{"formula": "Cu on Ni's site in amorphous Zr61Ni39", "case": "mean over sites", "xc": "PBEsol on r2SCAN geometries", "remark": "not checked against measurements; a learned potential made the glass; only 2 sites gave a value", "substitution energy with bulk Cu and bulk Ni as reference states [eV]": 0.50}
{"formula": "Pb at an Pd site in a-Pd₇₈Cu₆Si₁₆", "case": "averaged over the different sites", "xc": "PBEsol on r2SCAN geometries", "remark": "not checked against measurements; a learned potential made the glass", "substitution energy with bulk Pb and bulk Pd as reference states [eV]": 0.52}